With r2SCAN+rVV10, we obtain for a polar Pca2_1 Hf0.5Zr0.5O2(001) slab between the (110) faces of two molybdenum electrodes shorted together (8 cation planes thick, ordered alloy, bcc Mo strained to fit the film, abrupt single-domain model, polarization counted from cubic fluorite, with V in place of all the outermost cations and 1/2 O added for each outermost cation at its top interface, polarized toward the top interface, at the interface that the polarization points away from) (remark: not checked against measurements) a surface density of contacts between the film's Hf and the electrode's Mo of 12.6 per nm², a d_min(Hf_film–Mo_electrode) of 2.95 angstrom and an interatomic distance averaged over Hf(film)···Mo(electrode) contacts of 3.43 angstrom.